formula, symmetry, case, theory, result
H-LaBO3, P21/m, -, PBEsol, theoretical electronic band gap 4.14 eV
Bi5SbSe4Te5, Cm, ε_biax = +1.2% in the (001) plane, SevenNet-l3i5+D3(BJ) (machine-learned potential), average volume per atom 31.1 Å³/atom